| Formula | Space group | System | Functional | Remark | Result |
|---|---|---|---|---|---|
| double perovskite Sr2MgMoO6 | I4/m | antisite Sr on the Mg sublattice | r2SCAN with HSE06 band edges | further charges may be stable | charge-state transition level (0/+1) referenced to the VBM 0.98 eV; charge-state transition level (0/+1) under the CBM 2.56 eV |
| 4H-SiC | P63mc | interstitial Ti | DD-RSH-CAM | - | charge-state transition level (+3/+4) referenced to the VBM 0.32 eV; charge-state transition level (+3/+4) under the CBM 3.04 eV; charge-state transition level (+2/+3) referenced to the VBM 0.87 eV; charge-state transition level (+2/+3) under the CBM 2.49 eV; charge-state transition level (+1/+2) referenced to the VBM 2.08 eV; charge-state transition level (+1/+2) under the CBM 1.28 eV |
| Dy1 Na1 Se2 | R-3m | F replacing Se | r2SCAN+rVV10 with HSE06 band edges | 4f levels left out | charge-state transition level (0/+1) referenced to the VBM 2.58 eV; charge-state transition level (0/+1) under the CBM 0.04 eV |
| F1 Na1 O4 P1 Y1 | C2/m | O self-interstitial | HSE06 | - | charge-state transition level (+1/+2) referenced to the VBM 0.74 eV; charge-state transition level (+1/+2) under the CBM 6.78 eV; charge-state transition level (0/+1) referenced to the VBM 1.12 eV; charge-state transition level (0/+1) under the CBM 6.40 eV; charge-state transition level (-2/0) referenced to the VBM 3.74 eV; charge-state transition level (-2/0) under the CBM 3.78 eV |
| tetragonal YOF | - | H in an interstitial position | HSE06 | - | charge-state transition level (-1/+1) referenced to the VBM 3.63 eV; charge-state transition level (-1/+1) under the CBM 3.00 eV |
| beta-Si3N4 | P6_3/m | Mg-H pair (Mg(Si)–H(i)) | r2SCAN | - | charge-state transition level (-1/0) referenced to the VBM 0.24 eV; charge-state transition level (-3/-1) referenced to the VBM 3.99 eV |
| tri-α-PbO2-type ZnTa2O6 | - | Ti replacing Ta, direct coordinates 0 0.78 0.25, Wyckoff symbol 4c | r2SCAN with HSE06 band edges | further charges may be stable | charge-state transition level (-2/-1) referenced to the VBM 4.12 eV; charge-state transition level (-2/-1) under the CBM 0.54 eV |
| C13H8AgF3N2O3S2 | P-1 | F vacancy, site 2i at 0.33 0.92 0.91 | r2SCAN+rVV10 with HSE06 band edges | - | charge-state transition level (-1/0) referenced to the VBM 2.93 eV; charge-state transition level (-1/0) under the CBM 0.48 eV |
| Cd2AsCl2 | P21/c | F on Cl's site, site 4e at 0.24 0.53 0.69 | r2SCAN+rVV10 with HSE06 band edges | further charges may be stable | charge-state transition level (-2/0) referenced to the VBM 1.62 eV; charge-state transition level (-2/0) under the CBM 0.28 eV |
| Zn2SnSiN4 | Pmn21 | Zn vacancy | DD-RSH-CAM | further charges may be stable | charge-state transition level (-1/+1) referenced to the VBM 0.88 eV; charge-state transition level (-1/+1) under the CBM 2.12 eV; charge-state transition level (-2/-1) referenced to the VBM 1.75 eV; charge-state transition level (-2/-1) under the CBM 1.26 eV |
| post-perovskite MgGeO3 | - | N replacing O, 8f (0, 0.37, 0.56) | HSE06 | - | charge-state transition level (+1/+2) referenced to the VBM 1.16 eV; charge-state transition level (+1/+2) under the CBM 3.57 eV; charge-state transition level (0/+1) referenced to the VBM 1.86 eV; charge-state transition level (0/+1) under the CBM 2.87 eV; charge-state transition level (-1/0) referenced to the VBM 2.57 eV; charge-state transition level (-1/0) under the CBM 2.16 eV |
| Ag1 Al1 Ge2 O6 | C2/c | Mn replacing Al | r2SCAN with HSE06 band edges | further charges may be stable | charge-state transition level (-1/0) referenced to the VBM 1.97 eV; charge-state transition level (-1/0) under the CBM 1.27 eV |